Computed values

When the silicon self-interstitial in β-Si<sub>3</sub>N<sub>4</sub> (charge -3, spin 1/2, about C3h symmetry, nucleus: N with 3 Si at 1.70 to 1.81 Å, 3.01 Å from the atom with the most spin, mean of 6 alike) is calculated with r2SCAN on HSE06 geometries (remark: in a test radical the isotropic part was over 25% off the all-electron value), the ¹⁴N Fermi contact hyperfine constant is 4.59 MHz and the axial part b of the ¹⁴N hyperfine interaction (A∥ = a<sub>iso</sub> + 2b) is 1.78 MHz.